| Formula | Space group | Case | Method | Result |
|---|---|---|---|---|
| tetragonal intermetallic Ti3MnFe2 | P4/mmm | pressurized to 8 GPa | SCAN | density of states within about 0.2 eV of the Fermi level 0.478 states/eV per atom; spin polarisation near the Fermi level -52.49 %; largest spin moment on one atom 0.718 μB |
| hexagonal intermetallic TiAuAl | P-6m2 | - | LDA | density of states within about 0.2 eV of the Fermi level 0.804 states/eV per atom; mean Fermi velocity 3.031 10⁵ m/s; energy relative to the F-43m structure -22.93 meV/atom |